Simulation summary

SiO2 on Si0.75Ge0.25(001) pseudomorphic to Si, Si dangling bond (backed by two Si and one Ge, a model of the Pb1 centre) near the interface, 1.0 Å into the Si0.75Ge0.25 from interface 1, total charge -1, reaction: Si-H → bare Si + H in a nearby bond
functional: HISS
remark: one path at one site in one model; the same calculation in HSE06 missed its lab check
energy of the transition state relative to the neutral passivated site alone and an electron at the conduction edge of Si0.75Ge0.25: 3.13 eV